MgS₅Cl₄ (P1) by r²SCAN+U, scaled to measurement -> energy of Mn²⁺'s emission from r2SCAN+U 2.28 eV
MgBeF₄ (I4₁/a) by r²SCAN+U, scaled to measurement -> energy of Mn²⁺'s emission from r2SCAN+U 2.44 eV
SrCa2O3 (P-3m1) by r²SCAN+U, scaled to measurement -> energy of Mn²⁺'s emission from r2SCAN+U 2.09 eV
Ba₂ZnWO₆ (P3̄m1) by r²SCAN+U, scaled to measurement -> energy of Mn²⁺'s emission from r2SCAN+U 1.51 eV
SrLaMgSbO₆ (P2₁) by r²SCAN+U, scaled to measurement -> energy of Mn²⁺'s emission from r2SCAN+U 1.88 eV
ordered Mg₀.₂Zn₀.₈Se (Pmn2₁), ion: Mn2+ by r²SCAN+U, scaled to measurement -> energy of Mn²⁺'s emission from r2SCAN+U 1.76 eV
Lu₂MgO₄ (Fd3̄m) by r²SCAN+U, scaled to measurement -> energy of Mn²⁺'s emission from r2SCAN+U 2.66 eV
KAg₃Zn₂Cl₈ (Pmn2₁) by r²SCAN+U, scaled to measurement -> energy of Mn²⁺'s emission from r2SCAN+U 2.36 eV